{"compound": "La3Cu4Al3In", "space_group": "R3m", "method": "PET-OMat-S (machine-learned potential)", "heat of formation [eV atom⁻¹]": -0.3}
{"compound": "LaAlSi2", "space_group": "P-3m1", "method": "PET-MAD-S 1.6 (machine-learned potential)", "heat of formation [eV atom⁻¹]": -0.6}
{"compound": "Cs2Br2Cl3F", "space_group": "P3m1", "method": "SevenNet-l3i5+D3(BJ) (machine-learned potential)", "remark": "doubtful: it relaxed to a cell whose proportions differ from the given one's by over 8%", "heat of formation [eV atom⁻¹]": -1.4}
{"compound": "Ba2PtPdGa6", "space_group": "R-3m", "method": "r²SCAN+SOC", "remark": "doubtful: it includes the strain energy of another functional's geometry", "heat of formation [eV atom⁻¹]": -0.6}